rVV10 predicts that MoSe3 (#63) has a density of states within about 0.2 eV of the Fermi level of 0.577 states/eV per atom.

DFT-r2SCAN predicts that Mn3Fe2Co2 (#69) ([001] axis strained uniaxially by +0.8%) has a density of states within about 0.2 eV of the Fermi level of 0.623 states/eV per atom, a spin polarisation near the Fermi level of -52.29 %, a largest spin moment on one atom of 3.682 μB, an energy relative to the unstrained cell of 0.519 meV/atom and a uniaxial stress, positive in tension of 1.612 GPa.